aqueous conversion of [In(C2H3N3)(H2O)5]³⁺ (octahedral, singlet, ligand bound by 1 ring N, protonated at ring N) to [In(C2H3N3)(H2O)6]³⁺ (pentagonal bipyramidal, singlet, ligand bound by 1 ring N, protonated at ring N), balanced by liquid water; ligand, in any protonation state: 1,2,3-triazole by r2SCAN-D4/SMD//B3LYP-D4 with no outer waters (remark: not checked against measurements) => Gibbs energy change under standard-state conditions at 25 °C 14.6 kJ/mol
the aqueous conversion of [Bi(NH3)4(H2O)4]³⁺ (distorted dodecahedral, singlet) to [Bi(NH3)4(H2O)3]³⁺ (pentagonal bipyramidal, singlet), balanced by liquid water by PBE0-D3(BJ)/SMD//B3LYP-D4 with no outer waters (remark: not checked against measurements) => Gibbs energy change under standard-state conditions at 25 °C -3.5 kJ/mol